## Zr6ON5 (C2/m, monoclinic)
DFT-r2SCAN results
Wulff shape elongation: 1
particle flatness (Wulff model): 1.011
⟨γ⟩_Wulff: 1.57 J/m²
formation energy of a 5 nm nanoparticle: -1.888 eV per atom
equilibrium morphology sphericity: 0.84

## MnGe2Se4 (R-3m, rhombohedral)
r2SCAN+rVV10 results
barrier height for layer gliding: 1.38 meV Å⁻²
interlayer sliding barrier (at the harder gap if there are two): 1.38 meV Å⁻²

## Fe7InN2 (Fm-3m), interstitial F
DFT-r2SCAN results
excess volume of the cell with one added F atom over the pristine cell: 10.7 Å^3
net cell magnetic moment change ΔM for one added F atom: 1.98 Bohr magnetons

## Mn2NbS6 (C2/m)
DFT-r2SCAN results
enthalpy of formation: -0.88 eV per atom

## Ca7Ag16GaTe16 (P-3m1, trigonal)
HSEsol results
max. atomic moment: 0.11 Bohr magnetons
magnetisation μ_0M: 0.01 T

## Lu4Zr3O12 (P-1, triclinic)
DFT-HSE06 results
calculated smallest direct gap: 5.96 eV
calculated E_g^SOC: 5.82 eV

## BaP2 (P21/c)
DFT-r2SCAN results
mass per unit volume: 4.06 g cm⁻³
energy above the convex hull of competing phases: -5 meV per atom
cohesive energy of the solid: 3.94 eV per atom

## Y3IrO6 (R-3, rhombohedral)
DFT-HSE06 results
average volume per atom: 13.7 Å³/atom

## Cu2InAlS4 (I-4, tetragonal)
DFT-HSE06 results
enthalpy of formation: -0.81 eV per atom

## Pt2Bi3Te (P-3m1, trigonal)
r2SCAN+D4 results
average volume per atom: 26.6 Å³/atom

## NdThCo4 (Pmmm)
DFT-r2SCAN results
average volume per atom: 18.8 Å³/atom

## ZnHfN2 (P3m1, trigonal)
DFT-HSE06 results
calculated smallest direct gap: 3.69 eV
calculated E_g^SOC: 3.31 eV
mass per unit volume: 9.33 g cm⁻³
energy above the convex hull of competing phases: -45 meV per atom